| crystal | symmetry | case | functional | remark | result |
|---|---|---|---|---|---|
| AlNi | Pm-3m | carbon trapped by the nickel vacancy, C next to 1 Ni and 4 Al, including the vacancy's formation, C taken from diamond, removed Ni referred to the pure element | DFT (r2SCAN) | not checked against measurements | energy of solution ΔE_sol (ZPE not included) 3.78 eV |
| excess Cu atom in non-crystalline Ga2O3 | - | charge +1, Fermi level at mid-gap, mean over cells' lowest sites | r2SCAN+rVV10 on r2SCAN geometries | not checked against measurements; a learned potential made the glass; the glass settled further in some cells | E_sol vs. bulk Cu -0.47 eV; solution energy relative to an isolated Cu atom -4.61 eV |
| excess Mo atom in non-crystalline HfAl2O5 | - | charge +2, Fermi level at mid-gap, mean over cells' lowest sites | DD-PBE0 on r2SCAN geometries | not checked against measurements; a learned potential made the glass; the glass settled further in some cells | solution energy relative to an isolated Mo atom -3.67 eV |
| Ru | P63/mmc | interstitial O atom, most stable site, O next to 4 Ru, O taken from O2 gas | r2SCAN+rVV10 on rescaled r2SCAN geometries | the same calculation in r2SCAN missed its lab check on heats of solution | energy of solution ΔE_sol (ZPE not included) 1.12 eV; impurity solution energy after r2SCAN zero-point correction 1.19 eV |
| Al3Sc | Pm-3m | Cu on Sc's site, rich limits set by the pure elements or spontaneous vacancies, ignoring other compounds | RPBE on r2SCAN geometries | not checked against measurements | E_sol(Cu), Al-rich, μ_Cu = E_bulk(Cu) 0.59 eV; E_sol(Cu), Sc-rich, μ_Cu = E_bulk(Cu) 2.33 eV |
| excess Cu atom in non-crystalline Ta2O5 | - | charge +2, Fermi level at mid-gap, mean over cells' lowest sites | PBEsol on r2SCAN geometries | not checked against measurements; a learned potential made the glass | E_sol vs. bulk Cu 0.55 eV; solution energy relative to an isolated Cu atom -3.53 eV |
| a-Si3N4 | - | one He atom, at one cell's lowest site, centred 2.61 Å from the nearest atom of the undisturbed glass, closest contact He to N 2.63 Å | rev-vdW-DF2 on r2SCAN+rVV10 geometries | not checked against measurements; a learned potential made the glass | insertion energy (from the gas phase, negative when bound) 0.14 eV |
| AlTi | P4/mmm | interstitial P atom, most stable site, P next to 4 Ti and 2 Al, P taken from PH3 with release of H2 | PBEsol on rescaled r2SCAN geometries | not checked against measurements; run without spin, though r2SCAN would give the crystal moments | energy of solution ΔE_sol (ZPE not included) 0.62 eV; impurity solution energy after r2SCAN zero-point correction 0.47 eV |
| an extra Ru atom in hydrogenated amorphous silicon carbonitride (SiCN:H) with 21% H | - | charge 0, mean over cells' lowest sites | DFT (r2SCAN) | not checked against measurements; the glass is a bond-switching model; the guest binds to a flaw of the glass in some cells; the glass settled further in some cells | E_sol vs. bulk Ru -0.10 eV; solution energy relative to an isolated Ru atom -6.38 eV |
| Ti2CN | I41/amd | Cu substituting for C, an ordered alloy | PBEsol on r2SCAN geometries | not checked against measurements | E_sol(Cu), μ_Cu = E_bulk(Cu), μ_C = E(diamond) 3.88 eV |
| Ta4N3 | I4/mmm | Ru substituting for N, an ordered alloy, the lowest of the inequivalent sites | PBEsol on r2SCAN geometries | not checked against measurements | heat of solution of ruthenium (references: bulk Ru, N2) 8.12 eV |
| excess Cu atom in non-crystalline SiO2 | - | charge +2, Fermi level at mid-gap, mean over cells' lowest sites | PBEsol on r2SCAN geometries | not checked against measurements; a learned potential made the glass | E_sol vs. bulk Cu 5.13 eV; solution energy relative to an isolated Cu atom 1.06 eV |
| AlRh | Pm-3m | interstitial F atom, most stable site, F next to 2 Al, F taken from HF with release of H2 | RPBE on rescaled r2SCAN geometries | not checked against measurements | energy of solution ΔE_sol (ZPE not included) 3.83 eV; impurity solution energy after r2SCAN zero-point correction 3.78 eV |
| amorphous SiO2 of low density | - | one triplet O2 molecule, at one cell's lowest site, centred 3.13 Å from the nearest atom of the undisturbed glass, closest contact O to O 3.13 Å | rev-vdW-DF2 on r2SCAN+rVV10 geometries | not checked against measurements; the glass is a bond-switching model; the search can miss sites where the gas takes an electron or reacts | insertion energy (from the gas phase, negative when bound) -0.22 eV |
| AlV2C | P63/mmc | interstitial Co atom | DFT (r2SCAN) | not checked against measurements | impurity formation energy of Co with μ_Co = E_bulk(Co) 2.34 eV |
| single La interstitial in a-C:H with 36% H content | - | charge +1, Fermi level at mid-gap, mean over cells' lowest sites | PBEsol on r2SCAN geometries | not checked against measurements; the glass is a bond-switching model; the glass settled further in some cells | E_sol vs. bulk La 0.64 eV; solution energy relative to an isolated La atom -4.11 eV |